Simulation summary

formula	symmetry	method	E(VB) − E(VB−1) [eV]
V(SO4)F3	Pbcn, No. 60	r²SCAN+rVV10	0.00